Calculated properties

Compound  Symmetry  System  Functional  Remark  Result
an extra Bi atom in amorphous W36Si14N50  -  relaxed from the largest voids, mean over sites  DFT-r2SCAN  a learned potential made the glass  Bader charge of Bi (at the easiest hop's saddle) 0.75 e; Bader volume of Bi (at the easiest hop's saddle) 23.5 Å³; magnetic moment of Bi (at the easiest hop's saddle) 0 μB; distance from Bi to its nearest atom (at the easiest hop's saddle) 2.27 Å
W2N  I41/amd  Bi on N's site  DFT-r2SCAN  -  Bader charge of Bi -0.56 e; magnetic moment of Bi 0 μB; relaxation volume 28.5 Å³; shortest Bi-W distance 2.47 Å; shortest Bi-N distance 2.86 Å
Bi atom inserted into amorphous W₃₉Si₂₃N₃₈  -  starting positions at the largest voids, after relaxation, mean over sites  DFT-r2SCAN  a learned potential made the glass  Bader charge of Bi (at the easiest hop's saddle) 0.73 e; Bader volume of Bi (at the easiest hop's saddle) 21.4 Å³; magnetic moment of Bi (at the easiest hop's saddle) 0 μB; distance from Bi to its nearest atom (at the easiest hop's saddle) 2.33 Å
Bi atom inserted into amorphous Ru₇₀Ta₃₀  -  starting positions at the largest voids, after relaxation, mean over sites  DFT-r2SCAN  a learned potential made the glass  Bader charge of Bi (at the easiest hop's saddle) 0.03 e; Bader volume of Bi (at the easiest hop's saddle) 20.1 Å³; magnetic moment of Bi (at the easiest hop's saddle) 0 μB; distance from Bi to its nearest atom (at the easiest hop's saddle) 2.61 Å